First-principles data

compound	space group	case	method	remark	net spin moment [Bohr magnetons per atom]
Mn-Pd-In compound Mn₃Pd₄In	I4/mmm	under 4 GPa pressure	BEEF-vdW	not the ground state; doubtful: it relaxed to a cell whose proportions differ from the given one's by over 8%	1.65
Mo-Co-Al compound MoCo₂Al	Fm3̄m	↑↓↑↓ spin order	WC	-	0.00